Simulation summary

Compound, Symmetry, System, Method, Result
Cd3Ni2Co, "P4/mmm, tetragonal", on the lattice of CoNi2Ga3, r²SCAN, mean distance to the nearest neighbour 2.485 Å; mean distance from the Cd site to its first shell of neighbours 2.562 Å
V2AlC, R-3m, on the lattice of Ti2AlC, r²SCAN, mean distance to the nearest neighbour 2.286 Å; mean distance from the V site to its 3 nearest neighbours 2.062 Å
GaIn3P3Sb, "R3m, rhombohedral", "+3% uniaxial strain along [1-100], other dimensions held", r²SCAN, mean distance to the nearest neighbour 2.533 Å; shortest distance from Sb to its first shell of neighbours 2.632 Å; longest distance from Sb to its first shell of neighbours 2.848 Å
ZnAu2SiTe4, "I-4, tetragonal", on the lattice of Ag2ZnSiTe4, r²SCAN, mean distance to the nearest neighbour 2.634 Å; mean distance from the Au site to its 4 nearest neighbours 2.760 Å
Ni3Sn-type InNi3, -, "+4.5% biaxial strain in the (11-20) plane, other dimensions held", r²SCAN, mean distance to the nearest neighbour 2.533 Å; shortest distance from Ni to its first shell of neighbours 2.493 Å; longest distance from Ni to its first shell of neighbours 2.975 Å
RuLiF6, "P312, trigonal", "+2.4% biaxial strain in the (0001) plane, other dimensions held", HSE, mean distance to the nearest neighbour 1.893 Å; shortest distance from Ru to its first shell of neighbours 1.857 Å; longest distance from Ru to its first shell of neighbours 1.857 Å
MoW5, "P4/mmm, tetragonal", on the lattice of Nb5Mo, r²SCAN, mean distance to the nearest neighbour 2.834 Å; mean distance from the W site to its first shell of neighbours 2.937 Å
MgSbO2F, "P2_1/m, monoclinic", "+2% uniaxial strain along [001], other dimensions held", r²SCAN+rVV10, mean distance to the nearest neighbour 1.971 Å; shortest distance from Mg to its first shell of neighbours 1.885 Å; longest distance from Mg to its first shell of neighbours 2.185 Å
Cd2MgBeTe4, "P-42m, tetragonal", "+1.6% biaxial strain in the (001) plane, other dimensions held", r²SCAN, mean distance to the nearest neighbour 2.647 Å; shortest distance from Te to its first shell of neighbours 2.527 Å; longest distance from Te to its first shell of neighbours 2.858 Å
ScHf3O2S2, P3m1, on the lattice of ScHf3C2S2, r²SCAN, mean distance to the nearest neighbour 2.379 Å; mean distance from the O site to its 6 nearest neighbours 2.314 Å
Zn3CdSe3Te, "P3m1, trigonal", "+1.5% uniaxial strain along [11-20], other dimensions held", r²SCAN, mean distance to the nearest neighbour 2.521 Å; shortest distance from Cd to its first shell of neighbours 2.638 Å; longest distance from Cd to its first shell of neighbours 2.750 Å
PbGa2MgN4, "I-42m, tetragonal", on the lattice of MgGa2SnN4, r²SCAN, mean distance to the nearest neighbour 1.984 Å; mean distance from the Pb site to its 4 nearest neighbours 2.149 Å